DFT (r2SCAN) predicts that IrSe2F [C2/m] has a calculated least direct gap of 0.89 eV and a calculated band gap with spin-orbit coupling of 0.41 eV.
r2SCAN+rVV10 predicts that Au2InBi2 [P6_3/mmc] has a unscreened plasma energy of free electrons of 5.33 eV, a least unscreened plasma energy over polarisations of 4.94 eV, a lowest plasmon of 10.90 eV, a plasmonic quality −ε1/ε2 at 633 nm of 0.76, a sunlight absorbed by an opaque piece of 29 % and a daylight through a 10 nm film of 20 %.
DFT (r2SCAN) gives Co5Ni6Pd [Cmmm] a states at the Fermi level per eV per atom of its element (Co 3d) of 0.79, a states at the Fermi level per eV per atom of its element (Ni 3d) of 0.53 and a states at the Fermi level per eV per atom of its element (Pd 4d) of 0.40.
DFT (r2SCAN) gives YNiRhGe2 [P4/nmm] a nearest neighbours (Ni–Ge) of 2.33 Å, a nearest neighbours (Rh–Ge) of 2.46 Å and a nearest neighbours (Y–Ge) of 3.12 Å.